Calculated properties

Formula; Space group; experimental value; Method; Lattice constant a [Å]
cubic perovskite TlMnCl3; Pm-3m; a = 5.025 Å (G0, cubic perovskite, 297 K); r2SCAN+rVV10; 4.964